At the r2SCAN+rVV10 level, HgH2S (C2/m, No. 12) shows an average atomic basin volume of mercury from Bader analysis of 32.6 Å^3, an average atomic basin volume of hydrogen from Bader analysis of 6.5 Å^3 and an average atomic basin volume of sulfur from Bader analysis of 28.3 Å^3.